Computed values

[r2SCAN meta-GGA] bismuth rhodium oxide Bi2Rh2O7 [Fd-3m, #227]: field gradient Vzz (Bi) = -6.53 ×10²¹ V/m², field gradient's asymmetry (Bi) = 0.00, quadrupole coupling size (Bi) = 66.6 MHz, highest NQR line (Bi) = 11.1 MHz, field gradient Vzz (Rh) = -6.88 ×10²¹ V/m², field gradient's asymmetry (Rh) = 0.00
[r2SCAN meta-GGA] Ca7H12Cl2 [P-6, #174]: bulk modulus = 49 GPa
[r2SCAN+rVV10] sodium thulium bismuth selenide Na3TmBi2Se6 [C2/m, #12] (remark: 4f levels left out): calculated band gap = 2.08 eV
[r2SCAN meta-GGA] ordered PtGe0.75Si0.25 [Pm, #6]: shear modulus = 63.6 GPa, Young's modulus = 169 GPa, Poisson ratio = 0.33, density = 13.2 g/cm³, hydrostatic bulk modulus = 164 GPa, universal anisotropy index = 0.30
[r2SCAN meta-GGA] barium copper gallium germanide Ba2Cu4GaGe3 [P-4m2, #115]: reflectance (450 nm) = 32 %, reflectance (550 nm) = 49 %, reflectance (633 nm) = 59 %, reflectance (650 nm) = 59 %
[r2SCAN meta-GGA] ordered Sr0.5Ca1.5Ge [Pmc21, #26]: bulk over shear modulus = 1.59, longitudinal sound speed = 4.53 km/s, transverse sound speed = 2.65 km/s, mean sound speed = 2.94 km/s, Debye temperature = 284 K, minimum lattice thermal conductivity = 0.58 W/(m K)
[r2SCAN+U] barium vanadium oxide Ba3VO5 [I4/mcm, #140]: field gradient Vzz (V) = 6.51 ×10²¹ V/m², field gradient's asymmetry (V) = 0.00, quadrupole coupling size (V) = 8.19 MHz, highest NQR line (V) = 1.75 MHz
[r2SCAN meta-GGA] Zr-Ga compound Zr3Ga [Pm-3n, #223]: energy of formation = -0.32 eV per atom
[r2SCAN meta-GGA] silver indium sulfide AgIn2S4 [Fd-3m, #227]: nearest neighbours (Ag–S) = 2.48 Å, nearest neighbours (In–S) = 2.62 Å
[r2SCAN meta-GGA] La-Ir-In compound La5IrIn [P4/mmm, #123]: resistivity times mean free path along worst axis = 39.6 ×10⁻¹⁶ Ω m²
[r2SCAN meta-GGA] lanthanum palladium scandium oxide La2PdScO6 [C2/m, #12]: mean Bader charge (La) = 2.14 e, mean Bader charge (Pd) = 1.25 e, mean Bader charge (Sc) = 2.05 e, mean Bader charge (O) = -1.26 e
[r2SCAN+rVV10] Cs3CaGe2Cl9 [P-3m1]: energy of formation = -1.94 eV per atom
[r2SCAN+rVV10] Cs2AgAlAs2 [Ibam]: energy above hull = 35 meV/atom, cohesive energy = 3.01 eV/atom, density = 5.33 g/cm³
[r2SCAN meta-GGA] samarium titanium germanide SmTiGe [I4/mmm, #139]: nearest neighbours (Ti–Ge) = 2.78 Å, nearest neighbours (Sm–Ge) = 3.03 Å
[r2SCAN+rVV10] InSiSe3 [P-31m, #162]: bulk over shear modulus = 1.76, longitudinal sound speed = 3.37 km/s, transverse sound speed = 1.92 km/s, mean sound speed = 2.13 km/s, Debye temperature = 217 K, minimum lattice thermal conductivity = 0.47 W/(m K)
[r2SCAN meta-GGA] TlPuGeO5 [P-1, #2]: sizes of spin moments (with spin-orbit coupling, Pu) = 2.57 μB, net spin moment (with spin-orbit coupling) = 2.85 μB per formula unit